First-principles data

According to ωB97M-V//r2SCAN+rVV10, MoO2Cl2 adsorbed on a full inhibitor layer of 1,2,4-triazole (bound by triazole + OH* → C2H2N3* + H2O; 2.7 per nm²), less one molecule per cell, on amorphous Al₂O₃ with 7.2 OH/nm² (cell footprint 1.11 nm²) (remark: not checked against measurements; one patch of a glass that a learned potential made; the slab has a lower form) has a molecular adsorption energy (negative if bound) of -1.43 eV.
According to optB88-vdW on rev-vdW-DF2 geometries, an ordered monolayer of the amine C4H11N (R-NH2 → RNH2*, R = butyl) on adsorbate-free Ru(0001) surface (grafting density 4.54 molecules/nm², 2 per simulation cell) (remark: this kind of calculation missed its lab check; such changes were mostly too negative; noisy by about 0.05 eV) has a change in work function on coating of -2.92 eV.